| crystal | symmetry | system | theory | perpendicular strain ε$_⊥$ along the (001) normal [%] |
|---|---|---|---|---|
| Cr$_6$RuIrN$_2$ | #123 | +2% biaxial strain in the (001) plane | DFT (PBE) | -1.123 |